DFT results

compound; space group; case; theory; remark; result
otherwise H-terminated 4H-SiC(0001) with bilayer steps; -; "reaction H2O(g) → OH* + H* (dissociative adsorption; OH goes to the Si atom and H to the C atom) at an atom of a step's edge and the lower terrace's nearest (bare C and bare Si), 2.62 nm² slab cell"; RPBE//r²SCAN+rVV10; not checked against measurements; reaction energy (from the separated reactants to the product) -3.93 eV
β-Si₃N₄(0001) functionalized with Si-H (6.0 nm⁻²) and NH (6.0 nm⁻²); -; "reaction BuSH → SBu* + H* (by S-H scission, opening one of the surface's Si-N bonds; BuSH = butanethiol), lateral cell area: 1.50 nm²"; ωB97M-V//r²SCAN+rVV10; "r2SCAN+rVV10 missed its lab check on barriers; a lower path may exist"; "activation barrier (from the adsorbed state) 2.05 eV; transition-state energy (relative to the separated reactants) 1.42 eV"
ionizing electron–MoCl₅(SH) collision producing MoCl₅ + SH⁺ + 2e in the gas phase; -; -; B2GP-PLYP-D3(BJ)//ωB97X-D3(BJ); not checked against measurements; thermochemical threshold energy at 0 K 11.45 eV
hydroxylated (0001) surface of wurtzite ZnO with 5.6 bridging OH groups per nm²; -; RuO4 adsorbed, 1.08 nm² surface unit cell, gas-phase pressure of 10 Pa; transition-state theory on rev-vdW-DF2//r²SCAN+rVV10; "not checked against measurements; includes a rearrangement of the surface; the polar slab has an unscreened field"; log10 of the equilibrium fractional coverage by the intact molecule, ignoring reactions (250 °C) -5.1
Ni substituting for Co at the Σ11 (113)[1-10] symmetric tilt grain boundary in fluorite CoSi2; -; one solute atom per 0.94 nm²; RPBE; not checked against measurements; segregation energy from a substitutional site in bulk CoSi2 (negative if bound) (most stable site) 0.09 eV
gallium(III) arsenide; F4̄3m; extrinsic (extra-plane) stacking fault on (111), repeat distance 52 Å; TASK on r²SCAN geometries; "not checked against measurements; a shift away from the gap comes only from the repetition"; "calculated band gap narrowing 0.006 eV; valence band edge relative to the perfect crystal's 0.017 eV; conduction band edge relative to the perfect crystal's 0.011 eV"
monoclinic hafnium dioxide; -; Mo at an interstitial site, charge +2, spin 1, about Ci symmetry, nucleus: Mo with 6 O at 2.05 to 2.37 Å and 2 Hf at 2.56 Å, part of the defect and with the most spin; HSE06 hybrid DFT; "transition-metal guests' couplings missed their lab check; the ground state is unsure; the orbital term is left out, and may be large"; "isotropic ⁹⁵Mo hyperfine coupling a 65.8 MHz; axial ⁹⁵Mo hyperfine coupling b (A∥ = a + 2b) 12.5 MHz"
SiO₂/Si(001) structure after nitridation; -; "Si atom (bonded to 1 N at 1.71 Å, 1 H at 1.78 Å and 2 Si at 2.32 to 2.36 Å; bonded to the added H; 1.3 Å into the Si from the interface) at a regular Si-Si bond with added H (charge +1; 1.2 Å into the Si from the interface) in a stack"; HSE06 hybrid DFT; one small model of the interface; intrinsic-atomic-orbital (IAO) charge of Si (ground state) 0.67 e
alpha-quartz silicon dioxide; -; defect pair of Al substituting for Si and H at an interstitial site, charge -1, spin 1/2, about C1 symmetry, nucleus: O with 2 Si at 1.61 to 1.62 Å, 2.45 Å from the atom with the most spin; HSE06 hybrid DFT; this charge is never the stable one; "principal ¹⁷O hyperfine value (smallest in size) -8.83 MHz; principal ¹⁷O hyperfine value (middle in size) -8.90 MHz; principal ¹⁷O hyperfine value (largest in size) -19.4 MHz; core-polarization part of the isotropic ¹⁷O hyperfine coupling 2.40 MHz"
the gas-phase dissociative electron attachment e⁻ + SiMeBr → SiMe⁻ + Br; -; -; ωB97M-V//ωB97X-D3(BJ); not checked against measurements; thermochemical threshold energy at 0 K 3.16 eV
m-zirconium oxide; -; Ge substituting for Zr, total magnetization (μB): 0 for q = 0, 1 for q = -1; HISS; "one charge is never the lowest (negative U); from an extrapolated curve; such values missed their lab check"; "relaxation energy (charge -1, from the geometry of charge 0) 2.07 eV; Huang Rhys factor (charge -1, from the geometry of charge 0) 63"
HfO₂/GaN(0001) interface; -; model's only Hf atom bonded to three N and three O in the amorphous HfO2 in a stack; PBEsol on HSE06 geometries; "atoms' shifts narrowly missed their lab check; one small model of the interface; the frozen core made Hf's shifts 21% too large in test molecules"; initial-state Hf 4f binding-energy shift (relative to the mean line inside the amorphous HfO2) -0.11 eV
the C11b MoSi2(110) / 28.2 O atoms per nm² / C11b MoSi2(110) junction; -; listed from the bottom up, close-packed rows parallel; r2SCAN meta-GGA; "an idealized interface; a lower structure may exist"; net Bader charge per area of the O -46.7 e/nm²
GaN (wurtzite), Be content 16.7% and Sn content 16.7% of cation sites; -; zero pressure, one Ga₃₂Be₈Sn₈N₄₈ SQS; r²SCAN+rVV10; -; "mean Born effective charge of Ga (perpendicular to c) 2.64 e; mean Born effective charge of Ga (along c) 2.76 e; mean Born effective charge of Be (perpendicular to c) 1.86 e; mean Born effective charge of Be (along c) 1.95 e; mean Born effective charge of Sn (perpendicular to c) 3.25 e; mean Born effective charge of Sn (along c) 3.60 e"
gaseous Al(EtCp)Me2; -; name: (ethylcyclopentadienyl)dimethylaluminium; ωB97X-D3(BJ); -; "shortest Al-C distance (center to ligand) 1.970 Å; longest Al-C distance (center to ligand) 2.318 Å; C-Al-C angle 111 degrees; smallest C-Al-EtCp angle 124 degrees; largest C-Al-EtCp angle 125 degrees"
gas-phase ion-pair formation e⁻ + Zr(OEt)2 → Zr(OEt)⁺ + OEt⁻ + e⁻; -; -; PBE0-D3(BJ)//ωB97X-D3(BJ); "not checked against measurements; a ground state's spin is unsure"; thermochemical threshold energy at 0 K 9.09 eV